We ran GGA-PBEsol on Zr4SnC3 (space group P6_3/mmc) and found that its net magnetic moment μ is 0.00 μB per atom.

We ran PET-MAD, on structures that it relaxed and DFT didn't on the (1 1 1) surface of Re2FeNi12Ir8B6 (space group Fm-3m) (remark: on the Ir side of (111), next to Fe and Ni) and found that its E_ads(dissociated H2O, adjacent fragments, MLIP//MLIP) is -1.56 eV.

When Sc2SnS4 (space group P2/m) is calculated with r²SCAN, the atomic volume is 23.1 A^3/atom.

We ran r²SCAN on ZnBeO2 (space group Pna2_1) and found that its E_f is -2.28 eV atom⁻¹.